crystal	system	method	remark	result
the aqueous reaction H2O2 + [Si(OH)3(OIn(OH)3)]⁻ → [In(OH)3(OOH)]⁻ + Si(OH)4	undissociated molecules at 1 mol/L in pure water, no explicit solvent	LC-ωPBE-D3(BJ)/SMD//B3LYP-D4	checked against only a few measurements	Gibbs energy of reaction at 25 °C 25.5 kJ/mol
H at an interstitial site in amorphous In-Ga-Zn oxide (In:Ga:Zn = 1:3:2 at. ratio)	per-site values, averaged	HISS	a learned potential made the glass; not checked against measurements; in r2SCAN it would probably ionise first at some sites	lowest single-hop barrier (charge -1, H moves among the metals) 0.83 eV
H elimination from cyclo[CH2CH2CH2CH2CH]* to give cyclo[CH2CH2CH2CHCH]* + H* on the Si-terminated (011) face of PtSi (b < a < c)	-	harmonic transition-state theory on optB88-vdW//rev-vdW-DF2	the same calculation in rev-vdW-DF2 missed its lab check on barriers	log10 of the forward rate constant in s⁻¹ (200 °C) 1.3; log10 of the forward rate constant in s⁻¹ (300 °C) 3.3; log10 of the forward rate constant in s⁻¹ (400 °C) 4.8; log10 of the backward rate constant in s⁻¹ (300 °C, per site at unit coverages) 1.4
low-density a-InGaZnO4 (ρ = 5.53 g/cm³)	O atom (bonded to 1 Ga and 2 Zn; 3.72 Å from the defect) at an O vacancy holding one H (charge -1; as H on metal; the missing O was bonded to 3 In and 1 Ga; nearest metals Zn at 1.4 Å, In at 1.8 Å, In at 2.3 Å, Ga at 3.0 Å and Ga at 3.5 Å)	HSE06 on r2SCAN geometries	such values missed their lab check; a learned potential made the glass; metals trap two of the electrons, and in HSE06 such forms are almost never as stable as charge +1; includes a lasting rearrangement of the glass	quadrupole coupling C_Q of ¹⁷O 5.48 MHz